DFT results

Calculations on tetragonal (P42/nmc) HfO2 with Y on 3.12% of the cation sites and V on 3.12% of the cation sites (stress-free, one quasi-random Hf30YVO64 cell) with r2SCAN+rVV10 (remark: the tetragonal cell is distorted, and is tetragonal only on average) yield a mean Bader net atomic charge on yttrium of 2.26 e, a mean Bader net atomic charge on hafnium of 2.74 e, a mean Bader net atomic charge on vanadium of 2.32 e and a mean Bader net atomic charge on oxygen of -1.35 e.

With PBEsol, we obtain for perovskite SrTiO3 with 4 Sr replaced by Ba in a supercell of 8 formula units (one quasi-random cell, (110) film at 0% biaxial strain, space group Cc) (remark: not checked against measurements; for one orientation of the dopants) a computed energy band gap of 2.12 eV.

Calculations on an In atom (bonded to 6 O; 3.22 Å from the defect) at an O vacancy (charge +2; the missing O was bonded to 2 In and 1 Ga; nearest metals Ga at 1.9 Å, In at 2.5 Å, In at 2.8 Å, In at 3.2 Å and In at 3.6 Å) in amorphous In-Ga oxide (In:Ga = 2:1) with r2SCAN (remark: such values missed their lab check, which had only other elements; a learned potential made the glass; includes a lasting rearrangement of the glass) yield a ¹¹⁵In NMR quadrupolar coupling parameter C_Q of 168 MHz and a quadrupolar asymmetry of 0.71.

Calculations on a C atom (bonded to 4 C; one of 2 alike) of intact adsorbed 2,2,6,6-tetramethyl-3,5-heptanedione (enol) on Ru(0001) slab with an ordered (2×2) overlayer of O adatoms in threefold hcp positions (¼ monolayer) (adsorbate coverage of 0.57 per nm²) with r2SCAN ΔSCF on r2SCAN+rVV10 geometries (remark: not checked against measurements) yield a core-level C 1s binding-energy shift (relative to C bonded to 4 C in gaseous Hthd, a mean over 2 such atoms, after adding the adsorbate-free surface's work function) of -0.10 eV, an initial-state part of the C 1s shift (relative to C bonded to 4 C in gaseous Hthd, a mean over 2 such atoms, after adding the adsorbate-free surface's work function) of 1.28 eV and a final-state (screening) part of the C 1s shift (relative to C bonded to 4 C in gaseous Hthd, a mean over 2 such atoms, after adding the adsorbate-free surface's work function) of -1.38 eV.

Calculations on a Sr_{Zr}-Nb_{Zr} pair in m-zirconium dioxide (charge 0, spin 1/2, about C1 symmetry, nucleus: O with 2 Zr at 2.04 to 2.10 Å, 1 O at 2.09 Å and 1 Sr at 2.38 Å, with the most spin) with r2SCAN on HSE06 geometries (remark: this charge is never the stable one) yield an e²qQ/h for ¹⁷O of -7.97 MHz and a Voronoi spin population of the atom of 0.512 electrons.

Calculations on Pt(MeCp)Me3 adsorbed on bare In0.5Ga0.5As(110) (undissociated, 0.69 molecules/nm²) with rev-vdW-DF2//r2SCAN+rVV10 (remark: the same calculation in r2SCAN+rVV10 missed its lab check; partly dissociated, with a bond stretched by over 18%; the alloy is an ordered stand-in) yield a ΔE_ads (negative means binding) of -0.82 eV.

With HISS, we obtain for a Si dangling bond (backed by three N) with Sb in place of the Si near the interface of Si3N4 on the polar faces of Al0.25Ga0.75N (5.1 Å into the amorphous Si3N4 from interface 2, the N face, (000-1), of Al0.25Ga0.75N against Si3N4) (remark: one site in one model; its depth differs with its charge; the same calculation in HSE06 missed its lab check) an Et − Ev (0/-1), Al0.25Ga0.75N of 3.21 eV.

Calculations on a B_{Si}-B_{Si} pair in hafnon (hafnium silicate) (charge -1, spin 1/2, about C1 symmetry, nucleus: O with 1 B at 1.45 Å and 2 Hf at 2.13 to 2.23 Å, 2.51 Å from the atom with the most spin) with HSE06 (remark: this charge is never the stable one) yield a site-projected net spin of p character (PAW sphere) of 0.032 electrons.

With r2SCAN+rVV10, we obtain for SiMe4 adsorbed on GaN(0001), with OH on three in four of the top Ga atoms and H2O on the rest (undissociated, 0.95 molecules/nm²) (remark: the slab has an unscreened polarization field; the surface is metastable, as it has a lower form) a d_min(H_ads···H_surf), nonbonded of 1.98 Å.

With HSE06, we obtain for a Zn_{Si}-Sn_{Si} pair in silicon (Si) (lowest-energy configuration for each charge state) a ΔE_form at ε_vol = -1.5% (hydrostatic), q = -2, EF at VBM of 122 meV, a ΔE_form at ε_vol = +1.5% (hydrostatic), q = -2, EF at VBM of -123 meV, a strain-induced shift in formation energy for the lowest-energy defect orientation, uniaxial stress along [110], -1% strain, q = -2, EF = E_VBM of -105 meV and a strain-induced shift in formation energy for the lowest-energy defect orientation, uniaxial stress along [110], +1% strain, q = -2, EF = E_VBM of -132 meV.

With LAK ΔSCF on r2SCAN geometries, we obtain for a Ga atom (with a share of the trapped electrons; neighbours O at 1.86, 1.95 and 1.97 Å; nearest metal In at 2.62 Å; 1.04 Å from the defect) at an O vacancy (charge 0; the missing O was bonded to 2 In and 2 Ga; nearest metals Ga at 1.0 Å, Ga at 2.2 Å, In at 2.2 Å, In at 2.8 Å and Ga at 3.2 Å) in a-InGaO (In:Ga = 1:5) (remark: not checked against measurements; a learned potential made the glass) a core-electron binding energy shift ΔCEBE of Ga 2p from the Ga mean in the defect-free film of -0.25 eV.

Calculations on the reaction Ge-Se + HCl → Ge-Cl + H-Se of one molecule with one Ge-Se bond in amorphous GeSe2 (at one 2.5 Å bond picked for a low transition state, with the attacked Ge bonded to 3 Se, and the leaving Se to 2 Ge at an angle of 93° to the bond) with r2SCAN+rVV10 (remark: this method missed its lab check on reaction energies; a learned potential made the glass) yield a Gibbs free energy of reaction at 25 °C with each gas at 1 bar of 0.41 eV, a Gibbs free energy of reaction at 400 °C with each gas at 1 bar of 0.94 eV and a Gibbs free energy of reaction at 900 °C with each gas at 1 bar of 1.61 eV.

With rev-vdW-DF2, we obtain for the reaction C2* → 2 C* on Al/Cu-terminated θ-CuAl2(101) (remark: not checked against measurements; the surface itself rearranges) a reaction energy with each species adsorbed separately of 0.20 eV.

With HSE06, we obtain for Co_{Si} in zinc-blende Si0.5Ge0.5 (an ordered alloy, charge -2, spin 3/2, about Td symmetry, nucleus: Si with 4 Ge at 2.39 to 2.40 Å, 7.86 Å from the atom with the most spin, mean of 12 alike) a Voronoi spin population of the atom of 0.005 electrons, a Ns↑ − Ns↓ in the atom's PAW sphere of 0.001 electrons and a site-projected net spin of p character (PAW sphere) of 0.002 electrons.

Calculations on an N atom (in C6H16HfN2; bonded to 2 C and Hf, and to Ga of the surface) of the adsorbed product of the step O-H* + O-Hf(NEtMe)3* → (O)2Hf(NEtMe)2* + HNEtMe (earlier: Hf(NEtMe)4 binds at O-H and loses NEtMe as HNEtMe) on non-crystalline InGaZnO4 carrying 6.9 OH per nm² of surface (adsorbate coverage of 0.86 per nm²) with PBEsol ΔSCF on r2SCAN+rVV10 geometries (remark: not checked against measurements; one small patch, and a learned potential made the glass; the surface is metastable, as it has a lower form; the product may have lower forms) yield a change in N 1s binding energy from its value for N bonded to 2 C and one Hf in tetrakis(ethylmethylamido)hafnium(IV) vapour of 0.95 eV.

Calculations on the reaction W-O + HBr → W-Br + H-O of one molecule with one W-O bond in WO3 in non-crystalline form (at one 1.7 Å bond picked for a low transition state, with the attacked W bonded to 5 O, and the leaving O to 1 W) with r2SCAN on r2SCAN+rVV10 geometries (remark: the same calculation in r2SCAN+rVV10 missed its lab check on reaction energies; a learned potential made the glass; other bonds change too; its cells are open ones, with large voids; the search is unsure in glasses with a metal; the attacked bond doesn't fully break) yield an energy of reaction from the separated gas molecule and glass, negative when energetically favored of -0.86 eV.

Calculations on a (0001)-oriented surface of zinc oxide (ZnO) in P6_3mc, no. 186 (wurtzite, 20.9 Å slab, stepped cut, 6.48 × 6.48 Å surface cell at 60°) with r2SCAN (remark: may depend on the slab's thickness) yield a vacuum work function (the lower of its 2 distinct values) of 3.69 eV and a vacuum work function (the higher of its 2 distinct values) of 4.81 eV.

With RPBE//rev-vdW-DF2, we obtain for SiH2Cl2* ⟶ SiH2Cl* + Cl* on a 5.1 nm⁻² F-precovered, Si-terminated IrSi(011) surface (b < a < c) (lateral cell area: 1.57 nm²) (remark: only an estimate, as no saddle converged) a reverse barrier referenced to the products adsorbed separately of 0.80 eV.

Calculations on an O atom (bonded to 1 In, 1 Ga and 2 Zn; to 1 In and 2 Zn without the defect; 3.92 Å from the defect) at an O vacancy holding one H (charge -1; as H on metal; the missing O was bonded to 1 Ga and 3 Zn; nearest metals Zn at 1.7 Å, Ga at 2.1 Å, Zn at 2.5 Å, Zn at 2.8 Å and In at 2.8 Å) in amorphous In-Ga-Zn-O (In:Ga:Zn = 2:1:2) with r2SCAN (remark: such values missed their lab check; a learned potential made the glass; it may ionize in a larger cell; metals trap two of the electrons, and in HSE06 such forms are almost never as stable as charge +1) yield an electric quadrupole coupling constant C_Q of the O-17 nucleus of 1.73 MHz and a quadrupolar asymmetry of 0.63.

Calculations on a Zn atom (bonded to 4 O; 2.51 Å from the defect) at interstitial H (charge +1; as a hydroxyl; nearest metals Zn at 2.4 Å, Zn at 2.5 Å, Zn at 2.5 Å, In at 2.6 Å and Zn at 2.6 Å) in a-InZnO (In:Zn = 1:2) with r2SCAN (remark: not checked against measurements; a learned potential made the glass; without the cell's charged background, about 0.2 eV higher per unit of positive charge; with the core hole its sign may differ) yield an initial-state chemical shift of the Zn 1s binding energy from its mean in the defect-free film of 0.20 eV and an initial-state ΔBE(Zn 1s) vs. the same atom without the defect of 0.16 eV.

Calculations on Ni_{i} in 4H-silicon carbide (4H, q = +1, S = 1/2, phonon–free-carrier scattering neglected, isotropic average) with PBEsol (partly with r2SCAN force constants) + T-matrix and Boltzmann transport (remark: the same calculation in r2SCAN missed its lab check on dopants that give free carriers; the defect's scattering is probably a little low; leaves out scattering by the defect's spin or reorientation; rough, as its electronic state depends on the k-points; sensitive to a small gap between the defect's levels) yield a lattice contribution to the thermal conductivity at 300 K with 1 × 10¹⁷ defects per cm³ of 422 W/(m·K), a 300 K lattice thermal conductivity at a defect density of 1E18 cm-3 of 397 W/(m·K), a phononic thermal conductivity at 300 K with 1 × 10¹⁹ defects per cubic centimetre of 308 W/(m·K) and a lattice thermal conductivity at 300 K for a defect concentration of 1 × 10²⁰ cm⁻³ of 168 W/(m·K).

With HSE06 on r2SCAN geometries, we obtain for an O atom (bonded to 3 In and 1 Zn; 3.00 Å from the defect) at an O vacancy (charge +2; the missing O was bonded to 4 Zn; nearest metals Zn at 1.9 Å, Zn at 2.2 Å, Zn at 2.4 Å, Zn at 2.7 Å and Zn at 2.9 Å) in amorphous In-Ga-Zn-O (In:Ga:Zn = 1:1:2) (remark: such values missed their lab check; a learned potential made the glass) an electric quadrupole coupling constant C_Q of the O-17 nucleus of 0.96 MHz.

With rev-vdW-DF2, we obtain for an ordered monolayer of the carboxylic acid C11H5F17O2 (R-COOH → RCOO* + H*, R = 1H,1H,2H,2H-perfluorodecyl, H* on a surface anion) on bare MgO(100) (3.79 molecules per nm², 2 per cell) (remark: this kind of calculation missed its lab check; such changes were mostly too negative) a coating-induced vacuum level shift without band bending of 2.83 eV.

With HSE06 on r2SCAN geometries, we obtain for an In atom (bonded to 5 O at 2.09 to 2.30 Å) in amorphous In-Ga-Zn-O (In:Ga:Zn = 10:1:1) (no defects, quench #6) (remark: such values missed their lab check, which had only other elements; a learned potential made the glass) a ¹¹⁵In NMR quadrupolar coupling parameter C_Q of -265 MHz.